Calculated properties

- InGaBi2S2 (space group Cm), +3.38% shear strain between [001] and [010]: rVV10 (remark: doubtful: the gap is so narrow that the bands may be crossed or inverted) calculated min. direct gap 0.121 eV
- Zr3Sn (space group No. 63), on the lattice of Ti3Sn: r2SCAN mean nearest-neighbour (NN) spacing 2.809 Å, average distance from the Zr site to its 12 nearest neighbors 2.939 Å
- ordered BeCd0.5Zn0.5SeS (space group No. 5): PET-MAD-S 1.6 (machine-learned potential) B0 72 GPa
- NbAgCoNi3 (space group R3m): LDA D(E) averaged from about 0.4 eV below to about 0.4 eV above EF 0.857 states/eV per atom, alloy formation enthalpy from the F-43m parent compounds NbAgCo4 and NbAgNi4 4.554 meV atom⁻¹
- Cs2PdH4 (space group No. 136), +3.6% uniaxial strain along [001]: r²SCAN+D3(BJ)-ATM atomic volume 24.3 A^3/atom
- BaSrN2Cl (space group No. 2): PBEsol heat of formation -1.31 eV per atom
- cubic Ni4N: LDA net magnetic moment μ 0.29 μB/atom
- ordered Ge0.75Sn0.25Te (space group No. 166): r2SCAN atomic volume 28.0 A^3/atom